Calculated properties

| compound | system | method | Bader atomic charge of Mg [e] | total ligand charge from Bader analysis [e] | outward displacement Δz of the magnesium atom [Å] | shortest bond length between the Mg atom and the surface [Å] | number of bonds still linking the Mg atom to the surface |
|---|---|---|---|---|---|---|---|
| MgCl2 (10-14) | top Mg atom (originally bonded to 5 Cl) carrying 2 CH3 (the surface has 2 Cl fewer), 1.56 nm² surface cell | r2SCAN+rVV10 | 1.72 | -1.67 | -0.10 | 2.41 | 3 |